{"compound": "4H-SiC", "system": "(O_i–Mg_Si) defect complex, 4H polytype, charge +1, spin 1/2, on the quasi-cubic site of Si, about C1 symmetry, nucleus: Si with 4 C at 1.86 to 1.90 Å, 1.87 Å from the atom with the most spin", "method": "DD-PBE0 on HSE06 geometries", "remark": "the isotropic part lacks core polarization", "²⁹Si isotropic hf coupling (Axx + Ayy + Azz)/3 [MHz]": 24.7, "A_dip(²⁹Si) (A∥ = A_iso + 2A_dip) [MHz]": 0.48}
{"compound": "Si-I", "system": "Bi_Si, charge 0, spin 1/2, about Td symmetry, nucleus: Si with 3 Si at 2.33 Å and 1 Bi at 2.63 Å, with the most spin, mean of 4 alike", "method": "r2SCAN on HSE06 geometries", "remark": "the cell is far too small for this state; the isotropic part lacks core polarization", "²⁹Si isotropic hf coupling (Axx + Ayy + Azz)/3 [MHz]": -8.07, "A_dip(²⁹Si) (A∥ = A_iso + 2A_dip) [MHz]": -5.78}